BaTc2As2 in Amm2, orthorhombic; r2SCAN+rVV10 (remark: the magnetic order is undecided); magnetic moment 0.00 μB per atom